First-principles data

We ran rev-vdW-DF2 on solid Cu(C7H10F6NO2)2 (C7H10F6NO2 has SMILES COCCNCC([O-])(C(F)(F)F)C(F)(F)F) (molecular crystal in the P-1 structure, primitive cell of 3 formula units) and found that its average length of the Cu–O bonds is 1.943 Å, its average length of the Cu–N bonds is 2.024 Å, its minimum intermolecular O–H distance is 1.85 Å, its minimum intermolecular F–H distance is 2.36 Å, its minimum intermolecular O–N distance is 2.88 Å and its minimum intermolecular Cu–C distance is 3.98 Å.